Q: What does LDA give for the (101) surface of CoSn2 (I4/mcm) (6.1 Å film) (remark: doubtful: it includes the strain energy of another functional's geometry)?
A: The surface energy is 1.02 J/m².